{"compound": "CaAl24O36", "space_group": "Amm2", "method": "HSE06", "ΔEf [eV per atom]": -3.07}
{"compound": "AuPd3Ni2", "space_group": "P4mm", "method": "r2SCAN", "ΔEf [eV per atom]": -0.02}
{"compound": "BiHgLi", "space_group": "Pnma", "method": "r2SCAN+D4", "ΔEf [eV per atom]": -0.24}
{"compound": "Ti3MgSe6", "space_group": "P21/m", "method": "r2SCAN+rVV10", "ΔEf [eV per atom]": -1.30}